Calculated properties

linear response in PBEsol gives AgRh₂Sn (Fm3̄m, no. 225) a λ_ep of 0.10. linear response in PBEsol predicts that BaCRh₂ (P4/mmm, no. 123) has a λ_ep of 0.44. linear response in PBEsol predicts that B₄GaMo₂Sc (P6̄m2, no. 187) has a λ_ep of 0.25. linear response in PBEsol predicts that LiLuTl₂ (P4/mmm, no. 123) has a λ_ep of 0.42. linear response in r2SCAN gives CaPdSi₃ (Cmm2, no. 35) a λ_ep of 0.52. linear response in PBEsol predicts that Ag₃Pd (Pm3̄m, no. 221) has a λ_ep of 0.10. linear response in PBEsol predicts that antiperovskite CLa₃Sn has a λ_ep of 0.86. linear response in PBEsol predicts that Mg₃OPb (Pm3̄m, no. 221) has a λ_ep of 0.21. linear response in PBEsol gives In₈IrY₂ (P4/mmm, no. 123) a λ_ep of 0.36. linear response in PBEsol predicts that C₂OTi₆ (P3̄1m, no. 162) has a λ_ep of 0.64. linear response in r2SCAN gives B2 ZrRu (Pm-3m) a λ_ep of 0.16. linear response in PBEsol predicts that SrTl (Pm3̄m, no. 221) has a λ_ep of 0.63.